DFT results

one-shot HSE06 on r2SCAN+rVV10 orbitals and geometries run on isolated slab with 3 metal-atom layers built from bulk P21/c Hf₀.₅Zr₀.₅O₂ in the (101) orientation, Hf and Zr in alternate planes, bare (remark: not checked against measurements; the film left that phase as it relaxed, and what it became depends on the search) finished: surface excess energy per unit area relative to the parent crystal, averaged over both sides = 1.123 J/m^2, relative energy ΔE referenced to monoclinic P21/c bulk = 961.9 meV per cation
r2SCAN on r2SCAN+rVV10 geometries run on unsupported (001) nanosheet comprising 6 cationic layers of orthorhombic Pca21-ZrO₂, polar axis c, with 1 × (O added as a peroxide) on each face per 27 Å² cell, faces named by its polarization as cut (remark: not checked against measurements; the film left that phase as it relaxed, and what it became depends on the search) finished: surface excess energy per unit area relative to the parent crystal and gaseous O₂ at 0 K, averaged over both sides = 1.546 J/m^2, ΔE vs. bulk m-phase (P21/c) and free O₂ at 0 K = 479.3 meV per cation, vacuum level on the side the polarization points toward minus that on the opposite side = -0.12 eV
r2SCAN on r2SCAN+rVV10 geometries run on 5-cation-layer unsupported (011) slab of polar Pmn2_1 HfO₂, indexed on a 3.4 × 5.1 × 3.8 Å cell, bare, faces named by its polarization as cut (remark: not checked against measurements; the film left that phase as it relaxed, and what it became depends on the search) finished: surface excess energy per unit area relative to the parent crystal, averaged over both sides = 0.916 J/m^2, relative energy ΔE referenced to monoclinic P21/c bulk = 373.3 meV per cation, vacuum level on the side the polarization points toward minus that on the opposite side = 0.00 eV